DFT results

MgCd2O3 (Cc), holes by HSE06 + spin-orbit coupling => thermoelectric power at 600 K and a carrier density of 1e+18 cm⁻³ 794 uV/K, thermoelectric power at 600 K and a carrier density of 1e+19 cm⁻³ 596 uV/K, thermoelectric power at 600 K and a carrier density of 1e+20 cm⁻³ 399 uV/K, thermoelectric power at 600 K and a carrier density of 1e+21 cm⁻³ 214 uV/K
sodium sulphate-III, p-type carriers by r2SCAN + spin-orbit coupling => thermoelectric power at 600 K and a carrier density of 1e+18 cm⁻³ 755 uV/K, thermoelectric power at 600 K and a carrier density of 1e+19 cm⁻³ 557 uV/K, thermoelectric power at 600 K and a carrier density of 1e+20 cm⁻³ 360 uV/K, thermoelectric power at 600 K and a carrier density of 1e+21 cm⁻³ 175 uV/K
SrZn2O3 (#71), p-type carriers by HSE06 + spin-orbit coupling => thermoelectric power at 600 K and a carrier density of 1e+18 cm⁻³ 722 uV/K, thermoelectric power at 600 K and a carrier density of 1e+19 cm⁻³ 524 uV/K, thermoelectric power at 600 K and a carrier density of 1e+20 cm⁻³ 327 uV/K, thermoelectric power at 600 K and a carrier density of 1e+21 cm⁻³ 137 uV/K
AlTa3(PO4)6 (#146), free carriers (electrons) by r2SCAN + spin-orbit coupling (remark: The electrons are so heavy that they may hop rather than move in bands, which the calculation assumes) => thermoelectric power at 600 K and a carrier density of 1e+18 cm⁻³ -763 uV/K, thermoelectric power at 600 K and a carrier density of 1e+19 cm⁻³ -564 uV/K, thermoelectric power at 600 K and a carrier density of 1e+20 cm⁻³ -366 uV/K, thermoelectric power at 600 K and a carrier density of 1e+21 cm⁻³ -167 uV/K
Cu2InAlSe4 (I-4), electrons by r2SCAN + spin-orbit coupling (remark: The undoped crystal's own electrons and holes change the coefficient by 10 μV/K or more up to 10¹⁸ per cm³ at 900 K, and the second set's often at heavier doping and lower temperature too. Those values hang on the gap, and on giving electrons and holes the same relaxation time. r2SCAN usually makes a gap too narrow. HSE06 gives these bands a gap of 1.42 eV) => thermoelectric power at 600 K and a carrier density of 1e+18 cm⁻³ -306 uV/K, thermoelectric power at 600 K and a carrier density of 1e+19 cm⁻³ -136 uV/K, thermoelectric power at 600 K and a carrier density of 1e+20 cm⁻³ -47 uV/K
Cu2GaBSe4 (I-4), electrons by HSE06 + spin-orbit coupling => thermoelectric power at 600 K and a carrier density of 1e+18 cm⁻³ -364 uV/K, thermoelectric power at 600 K and a carrier density of 1e+19 cm⁻³ -189 uV/K, thermoelectric power at 600 K and a carrier density of 1e+20 cm⁻³ -109 uV/K
NASICON-type NaSn2(PO4)3 (#148), free carriers (electrons) by r2SCAN + spin-orbit coupling => thermoelectric power at 600 K and a carrier density of 1e+18 cm⁻³ -497 uV/K, thermoelectric power at 600 K and a carrier density of 1e+19 cm⁻³ -302 uV/K, thermoelectric power at 600 K and a carrier density of 1e+20 cm⁻³ -126 uV/K
Ge2SeS3 (Cm), electrons by r2SCAN + spin-orbit coupling => thermoelectric power at 600 K and a carrier density of 1e+18 cm⁻³ -520 uV/K, thermoelectric power at 600 K and a carrier density of 1e+19 cm⁻³ -324 uV/K, thermoelectric power at 600 K and a carrier density of 1e+20 cm⁻³ -146 uV/K, thermoelectric power at 600 K and a carrier density of 1e+21 cm⁻³ -62 uV/K